Computed values

Hf5Rh2In4(1 3 0) surface (Pbam, No. 55)
functional: r²SCAN
work function: 4.1 eV